Simulation summary

compound & symmetry & case & method & result \\
\hline
lanthanum gallium hydride (LaGa$_{2}$H) & P3m1 & element: H & PBE & average binding energy of the H atoms 0.29 eV per atom; volume expansion on H insertion, relative to the empty host -0.4 %; energy above competing phases after complete H removal -67 meV atom⁻¹; magnitude of the volume change on inserting all its H 0.4 %; mean hydrogen binding energy 0.29 eV \\
potassium magnesium hydride (K$_{2}$MgH$_{4}$) & I4/mmm & element: H & r2SCAN & average binding energy of the H atoms 0.77 eV per atom; volume expansion on H insertion, relative to the empty host -32.2 %; energy above competing phases after complete H removal 200 meV atom⁻¹; energy above hull (E$_{hull}$) of the H-free host framework 200 meV atom⁻¹ \\